Simulation summary

crystal  symmetry  system  method  energy relative to the unstrained cell [meV/atom]  mean in-plane stress, positive in tension [GPa]
In5As3S3  Pmm2  (010) in-plane biaxial strain of +1.2%  PET-MAD-S 1.6 (machine-learned potential)  1.938  0.898